Simulation summary

Compound  Space group  Theory  Wavelength (dip in reflectance) [nm]  Reflectance (dip in reflectance) [%]
Sc4SiPTe2  P2/m  DFT (r2SCAN)  480  35
Y3Cu4Si4  Immm  DFT (r2SCAN)  550  45
HfRuSi2  Immm  DFT (r2SCAN)  450  40
Ca2YSe3  P-3m1  r2SCAN+rVV10  590  4
Ba2AgSb  Amm2  r2SCAN+rVV10  610  30
MgTiIrCu  F-43m  DFT (r2SCAN)  440  42
Hf3FeRu4  P4/mmm  DFT (r2SCAN)  440  50
TaRuZn  Cmcm  DFT (r2SCAN)  670  45